First-principles data

Q: What does LAK on r2SCAN geometries give for GaAs (F-43m) with Te on 3.12% of the As sites (6.9×10²⁰ cm⁻³) (periodic array of neutral dopants, at the undoped r2SCAN lattice, no spin-orbit coupling) (remark: the same calculation in HSE06 missed its lab check; the sampled k-points may miss some valleys)?
A: The Fermi energy referenced to the VBM is 2.005 eV, the blue shift of the absorption edge is 0.642 eV, the optical (conductivity) effective mass of electrons is 0.212 m_e and the Drude plasma frequency is 2.11 eV.

Q: What does HSE06 on r2SCAN geometries give for P-substituted 3C-SiC (F-43m, 1.56% of the C sublattice, dopant concentration 7.6×10²⁰ cm⁻³) (periodic array of neutral dopants, at the undoped r2SCAN lattice, no spin-orbit coupling) (remark: this method missed its lab check)?
A: The Fermi energy referenced to the VBM is 2.557 eV, the optical (conductivity) effective mass of electrons is 0.331 m_e and the Drude plasma frequency is 1.77 eV.

Q: What does LAK on r2SCAN geometries give for N-substituted 3C-SiC (F-43m) at a doping level of 1.8×10²¹ atoms/cm³ (3.7% of C lattice positions) (periodic array of neutral dopants, at the undoped r2SCAN lattice, no spin-orbit coupling) (remark: the same calculation in HSE06 missed its lab check)?
A: The Fermi energy referenced to the VBM is 2.760 eV, the optical (conductivity) effective mass of electrons is 0.391 m_e and the Drude plasma frequency is 2.51 eV.

Q: What does HSE06 on r2SCAN geometries give for Cl-doped β-Ga2O3 (C2/m, 2.78% of O sites substituted, 1.6×10²¹ cm⁻³) (periodic array of neutral dopants, site beside 3 Ga (1 of them tetrahedral), at the undoped r2SCAN lattice, site symmetry m, no spin-orbit coupling) (remark: this method missed its lab check)?
A: The Fermi energy referenced to the VBM is 5.415 eV, the blue shift of the absorption edge is 1.290 eV, the optical (conductivity) effective mass of electrons is 0.453 m_e and the Drude plasma frequency is 2.20 eV.

Task: estimate the r2SCAN meta-GGA result for the F-43m InAs host with tin incorporated at 3.12% of the indium lattice positions (5.6×10²⁰ cm⁻³) (periodic array of neutral dopants, at the undoped r2SCAN+rVV10 lattice, no spin-orbit coupling) (remark: the same calculation in HSE06 missed its lab check; the Fermi level is uncertain; the sampled k-points may miss some valleys).
Answer: Fermi energy referenced to the VBM 1.377 eV and blue shift of the absorption edge 1.361 eV

Q: What does HSE06 on r2SCAN geometries give for P-substituted 3C-SiC (F-43m) at a doping level of 1.5×10²¹ atoms/cm³ (3.12% of Si lattice positions) (periodic array of neutral dopants, at the undoped r2SCAN lattice, no spin-orbit coupling) (remark: this method missed its lab check)?
A: The Fermi energy referenced to the VBM is 2.832 eV, the optical (conductivity) effective mass of electrons is 0.363 m_e and the Drude plasma frequency is 2.40 eV.

Q: What does TASK on r2SCAN geometries give for InGaZnO4 (R3m) with Ti on 11.1% of the Zn sites (1.4×10²¹ cm⁻³) (crystal with Ga and Zn in separate layers, periodic array of neutral dopants, at the undoped r2SCAN lattice, no spin-orbit coupling) (remark: the same calculation in HSE06 missed its lab check; the Fermi level is uncertain)?
A: The Fermi energy referenced to the VBM is 4.029 eV and the blue shift of the absorption edge is 1.369 eV.

Q: What does LAK on r2SCAN geometries give for Ge:Sb (Fd-3m, [Sb] = 8.1×10²⁰ cm⁻³, 1.85% of Ge sites) (periodic array of neutral dopants, at the undoped r2SCAN lattice, no spin-orbit coupling, conduction band edge taken at L) (remark: the same calculation in HSE06 missed its lab check; the sampled k-points may miss some valleys)?
A: The Fermi energy referenced to the VBM is 1.135 eV, the blue shift of the absorption edge is 0.378 eV, the optical (conductivity) effective mass of electrons is 0.189 m_e and the Drude plasma frequency is 2.43 eV.

Task: estimate the r2SCAN meta-GGA result for the F-43m SiGe host with antimony incorporated at 3.12% of the germanium lattice positions (7.3×10²⁰ cm⁻³) (ordered alloy, periodic array of neutral dopants, at the undoped r2SCAN lattice, no spin-orbit coupling) (remark: the same calculation in HSE06 missed its lab check).
Answer: Fermi energy referenced to the VBM 0.988 eV, optical (conductivity) effective mass of electrons 0.370 m_e and Drude plasma frequency 1.65 eV

Task: estimate the TASK on r2SCAN geometries result for InGaZnO4 (R3m) with Nb on 11.1% of the In sites (1.4×10²¹ cm⁻³) (crystal with Ga and Zn in separate layers, periodic array of neutral dopants, at the undoped r2SCAN lattice, site symmetry m, no spin-orbit coupling) (remark: the same calculation in HSE06 missed its lab check; another form is close in energy, and other methods may prefer it; dopant states pin the Fermi level, so the carrier count is an estimate).
Answer: Fermi energy referenced to the VBM 3.630 eV, blue shift of the absorption edge 0.963 eV, optical (conductivity) effective mass of electrons 0.440 m_e and Drude plasma frequency 1.61 eV

Q: What does LAK on r2SCAN geometries give for crystalline InGaZnO4 (R3m) at a substitutional Zr doping level of 1.4×10²¹/cm³ (Ga-site fraction 11.1%) (crystal with Ga and Zn in separate layers, periodic array of neutral dopants, at the undoped r2SCAN lattice, no spin-orbit coupling) (remark: the same calculation in HSE06 missed its lab check)?
A: The Fermi energy referenced to the VBM is 3.367 eV, the blue shift of the absorption edge is 1.399 eV, the optical (conductivity) effective mass of electrons is 0.474 m_e and the Drude plasma frequency is 1.99 eV.

Task: estimate the LAK on r2SCAN geometries result for crystalline InGaZnO4 (R3m) at a substitutional Ge doping level of 1.4×10²¹/cm³ (In-site fraction 11.1%) (crystal with Ga and Zn in separate layers, periodic array of neutral dopants, at the undoped r2SCAN lattice, no spin-orbit coupling) (remark: the same calculation in HSE06 missed its lab check).
Answer: Fermi energy referenced to the VBM 3.117 eV, blue shift of the absorption edge 1.150 eV, optical (conductivity) effective mass of electrons 0.470 m_e and Drude plasma frequency 2.00 eV

Q: What does HSE06 on r2SCAN geometries give for N-substituted 3C-SiC (F-43m) at a doping level of 3.0×10²¹ atoms/cm³ (6.25% of C lattice positions) (periodic array of neutral dopants, at the undoped r2SCAN lattice, no spin-orbit coupling) (remark: this method missed its lab check; the Fermi level is uncertain)?
A: The Fermi energy referenced to the VBM is 3.175 eV.

Q: What does LAK on r2SCAN geometries give for SnO2 (P42/mnm) with H on 2.08% of the O sites (1.1×10²¹ cm⁻³) (periodic array of neutral dopants, at the undoped r2SCAN lattice, no spin-orbit coupling) (remark: the same calculation in HSE06 missed its lab check; the Fermi level is uncertain)?
A: The Fermi energy referenced to the VBM is 3.331 eV and the blue shift of the absorption edge is 1.329 eV.

Q: What does LAK on r2SCAN geometries give for crystalline InGaZnO4 (R3m) at a substitutional Hf doping level of 1.4×10²¹/cm³ (In-site fraction 11.1%) (crystal with Ga and Zn in separate layers, periodic array of neutral dopants, at the undoped r2SCAN lattice, site symmetry m, no spin-orbit coupling) (remark: the same calculation in HSE06 missed its lab check; another form is close in energy, and other methods may prefer it)?
A: The Fermi energy referenced to the VBM is 3.284 eV, the blue shift of the absorption edge is 1.316 eV, the optical (conductivity) effective mass of electrons is 0.481 m_e and the Drude plasma frequency is 1.98 eV.

Task: estimate the HSE06 on r2SCAN geometries result for In2O3:Nb (Ia-3, 6.25% of In sites, [Nb] = 1.9×10²¹ cm⁻³) (periodic array of neutral dopants, site beside 6 O, at the undoped r2SCAN lattice, site symmetry 2, no spin-orbit coupling) (remark: this method missed its lab check; another form is close in energy, and other methods may prefer it; the Fermi level is uncertain).
Answer: Fermi energy referenced to the VBM 4.240 eV and blue shift of the absorption edge 1.674 eV